[DFT-r2SCAN] Zn3CdSe2STe (Pmm2): mixing enthalpy with respect to Pmm2 Cd4Se2STe and Pmm2 Zn4Se2STe = -0.218 meV atom⁻¹